RPBE on rescaled r2SCAN geometries gives a free-standing 1.14 nm thick (100) film of Rh [Fm-3m] (6 atomic layers, with 6.9 O atoms/nm² adsorbed in an ordered layer on the top face, 300 K, current along [001]) (remark: not checked against measurements) a ballistic conductance per unit width of 21.2 G₀/nm, a Sharvin conductance per unit area of 1.42 ×10¹⁵ S/m², a ballistic conductance per unit area relative to bulk of 0.609, a σ/σ_bulk in the constant relaxation time approximation with τ = τ_bulk of 0.357 and a ballistic conductance normalized to the clean-film value in the same crystallographic direction of 0.771.
PBEsol on rescaled r2SCAN geometries predicts that a freestanding 1.13 nm thick membrane with (111) surface orientation, made of PtAl [P2_13] (16 atomic layers, unlike faces with the top one Pt-terminated and cut 0.87 Å above the next Al layer, 300 K, current along [10-1]) (remark: not checked against measurements) has a width-normalized ballistic conductance at ΔE_F = -0.2 eV of 3.42 G₀/nm, a width-normalized ballistic conductance at ΔE_F = -0.1 eV of 3.22 G₀/nm, a width-normalized ballistic conductance at ΔE_F = +0.1 eV of 3.75 G₀/nm and a width-normalized ballistic conductance at ΔE_F = +0.2 eV of 3.17 G₀/nm.
RPBE on rescaled r2SCAN geometries predicts that a freestanding 2.9 nm thick membrane with (110) surface orientation, made of Mo [Im-3m] (13 atomic layers, with 7.1 N atoms/nm² adsorbed in an ordered layer on the top face, 300 K, current along [001]) (remark: not checked against measurements) has a ballistic conductance per unit width of 34.6 G₀/nm, a Sharvin conductance per unit area of 0.918 ×10¹⁵ S/m², a ballistic conductance per unit area relative to bulk of 0.737, a σ/σ_bulk in the constant relaxation time approximation with τ = τ_bulk of 0.586 and a ballistic conductance normalized to the clean-film value in the same crystallographic direction of 0.721.
PBEsol on rescaled r2SCAN geometries predicts that a freestanding 0.39 nm thick membrane with (100) surface orientation, made of Ir [Fm-3m] (2 atomic layers, 300 K, current along [001]) (remark: not checked against measurements; the relaxation wasn't fully converged; functionals differ widely on its moments) has a ballistic conductance per unit width of 12.5 G₀/nm, a Sharvin conductance per unit area of 2.53 ×10¹⁵ S/m², a ballistic conductance per unit area relative to bulk of 1.23 and a σ/σ_bulk in the constant relaxation time approximation with τ = τ_bulk of 0.715.
DFT-r2SCAN gives a freestanding 2.27 nm thick membrane with (111) surface orientation, made of Cu [Fm-3m] (11 atomic layers, 300 K, current along [1-21]) (remark: not checked against measurements) a width-normalized ballistic conductance at ΔE_F = -0.2 eV of 31.5 G₀/nm, a width-normalized ballistic conductance at ΔE_F = -0.1 eV of 31.9 G₀/nm, a width-normalized ballistic conductance at ΔE_F = +0.1 eV of 32.5 G₀/nm and a width-normalized ballistic conductance at ΔE_F = +0.2 eV of 32.3 G₀/nm.
r2SCAN on rescaled PBEsol geometries gives a freestanding 1.2 nm thick membrane with (110) surface orientation, made of CoAl [Pm-3m] (6 atomic layers, with 8.9 Cl atoms/nm² adsorbed in an ordered layer on the top face, 300 K, current along [1-10]) (remark: not checked against measurements; the adsorbed atoms are so close that they probably repel and overlap) a width-normalized ballistic conductance at ΔE_F = -0.2 eV of 6.36 G₀/nm, a width-normalized ballistic conductance at ΔE_F = -0.1 eV of 5.76 G₀/nm, a width-normalized ballistic conductance at ΔE_F = +0.1 eV of 4.38 G₀/nm and a width-normalized ballistic conductance at ΔE_F = +0.2 eV of 4.55 G₀/nm.
DFT-r2SCAN gives a freestanding 3.98 nm thick membrane with (0001) surface orientation, made of MoP [P-6m2] (25 atomic layers, both faces Mo-terminated, 300 K, current along [1-100]) (remark: not checked against measurements) a width-normalized ballistic conductance at ΔE_F = -0.2 eV of 29.2 G₀/nm, a width-normalized ballistic conductance at ΔE_F = -0.1 eV of 29.9 G₀/nm, a width-normalized ballistic conductance at ΔE_F = +0.1 eV of 28.0 G₀/nm and a width-normalized ballistic conductance at ΔE_F = +0.2 eV of 27.6 G₀/nm.
PBEsol on rescaled r2SCAN geometries predicts that a freestanding 2.95 nm thick membrane with (110) surface orientation, made of RuAl [Pm-3m] (14 atomic layers, with 7.9 O atoms/nm² adsorbed in an ordered layer on the top face, 300 K, current along [1-10]) (remark: not checked against measurements; functionals differ widely on its moments) has a width-normalized ballistic conductance at ΔE_F = -0.2 eV of 35.0 G₀/nm, a width-normalized ballistic conductance at ΔE_F = -0.1 eV of 33.2 G₀/nm, a width-normalized ballistic conductance at ΔE_F = +0.1 eV of 29.7 G₀/nm and a width-normalized ballistic conductance at ΔE_F = +0.2 eV of 26.7 G₀/nm.
PBEsol on rescaled r2SCAN geometries predicts that a free-standing 0.19 nm thick (100) film of Mo3Al [Pm-3n] (1 atomic layer, both faces Al/Mo-terminated, 300 K, current along the less conductive in-plane <100> axis) (remark: not checked against measurements; functionals differ widely on its moments; very sensitive to the Fermi level) has a width-normalized ballistic conductance at ΔE_F = -0.2 eV of 1.89 G₀/nm, a width-normalized ballistic conductance at ΔE_F = -0.1 eV of 1.84 G₀/nm, a width-normalized ballistic conductance at ΔE_F = +0.1 eV of 4.85 G₀/nm and a width-normalized ballistic conductance at ΔE_F = +0.2 eV of 5.13 G₀/nm.
RPBE on rescaled r2SCAN geometries predicts that a free-standing 4.91 nm thick (111) film of CoSi2 [Fm-3m] (48 atomic layers, both faces Si-terminated and cut 0.77 Å above the next Co layer, 300 K, current along [1-21]) (remark: not checked against measurements) has a width-normalized ballistic conductance at ΔE_F = -0.2 eV of 51.4 G₀/nm, a width-normalized ballistic conductance at ΔE_F = -0.1 eV of 48.9 G₀/nm, a width-normalized ballistic conductance at ΔE_F = +0.1 eV of 44.3 G₀/nm and a width-normalized ballistic conductance at ΔE_F = +0.2 eV of 41.8 G₀/nm.
DFT-r2SCAN gives a freestanding 4.05 nm thick membrane with (110) surface orientation, made of NiAl [Pm-3m] (20 atomic layers, 300 K, current along [001]) (remark: not checked against measurements) a width-normalized ballistic conductance at ΔE_F = -0.2 eV of 49.2 G₀/nm, a width-normalized ballistic conductance at ΔE_F = -0.1 eV of 48.8 G₀/nm, a width-normalized ballistic conductance at ΔE_F = +0.1 eV of 47.3 G₀/nm and a width-normalized ballistic conductance at ΔE_F = +0.2 eV of 45.9 G₀/nm.
RPBE on rescaled r2SCAN geometries predicts that a freestanding 0.99 nm thick membrane with (110) surface orientation, made of CuAl2 [I4/mcm] (9 atomic layers, both faces Al-terminated and cut 1.35 Å above the next Al layer, with 4.9 F atoms/nm² adsorbed in an ordered layer on the top face, 300 K, current along [001]) (remark: not checked against measurements) has a width-normalized ballistic conductance at ΔE_F = -0.2 eV of 6.71 G₀/nm, a width-normalized ballistic conductance at ΔE_F = -0.1 eV of 7.37 G₀/nm, a width-normalized ballistic conductance at ΔE_F = +0.1 eV of 6.49 G₀/nm and a width-normalized ballistic conductance at ΔE_F = +0.2 eV of 6.28 G₀/nm.
RPBE on rescaled r2SCAN geometries predicts that a freestanding 1.73 nm thick membrane with (0001) surface orientation, made of Os [P6_3/mmc] (8 atomic layers, 300 K, current along [11-20]) (remark: not checked against measurements) has a ballistic conductance per unit width of 29.6 G₀/nm, a Sharvin conductance per unit area of 1.32 ×10¹⁵ S/m², a ballistic conductance per unit area relative to bulk of 1.13 and a σ/σ_bulk in the constant relaxation time approximation with τ = τ_bulk of 1.00.
RPBE on rescaled r2SCAN geometries predicts that a free-standing 1.18 nm thick (111) film of Al3Sc [Pm-3m] (5 atomic layers, with 3.5 O atoms/nm² adsorbed in an ordered layer on the top face, 300 K, current along [1-21]) (remark: not checked against measurements) has a ballistic conductance per unit width of 4.74 G₀/nm, a Sharvin conductance per unit area of 0.308 ×10¹⁵ S/m², a ballistic conductance per unit area relative to bulk of 0.553, a σ/σ_bulk in the constant relaxation time approximation with τ = τ_bulk of 0.267 and a ballistic conductance normalized to the clean-film value in the same crystallographic direction of 0.902.
RPBE on rescaled r2SCAN geometries gives a freestanding 0.62 nm thick membrane with (111) surface orientation, made of NiSi2 [Fm-3m] (6 atomic layers, both faces Si-terminated and cut 0.78 Å above the next Ni layer, 300 K, current along [1-21]) (remark: not checked against measurements; a slightly lower magnetic state may exist) a width-normalized ballistic conductance at ΔE_F = -0.2 eV of 3.77 G₀/nm, a width-normalized ballistic conductance at ΔE_F = -0.1 eV of 4.08 G₀/nm, a width-normalized ballistic conductance at ΔE_F = +0.1 eV of 5.61 G₀/nm and a width-normalized ballistic conductance at ΔE_F = +0.2 eV of 5.36 G₀/nm.
DFT-r2SCAN gives a freestanding 0.64 nm thick membrane with (100) surface orientation, made of TiN [Fm-3m] (3 atomic layers, with 5.6 F atoms/nm² adsorbed in an ordered layer on the top face, 300 K, current along [001]) (remark: not checked against measurements) a ballistic conductance per unit width of 6.99 G₀/nm, a Sharvin conductance per unit area of 0.853 ×10¹⁵ S/m², a ballistic conductance per unit area relative to bulk of 0.757, a σ/σ_bulk in the constant relaxation time approximation with τ = τ_bulk of 0.634 and a ballistic conductance normalized to the clean-film value in the same crystallographic direction of 0.796.